1. rhombohedral AlSiS in R-3m, rhombohedral, orbitals: Al S Si: the single-layer tool (HSE06, on r2SCAN+D4's structure) band gap Eg of an isolated single layer at the HSE06 level 1.64 eV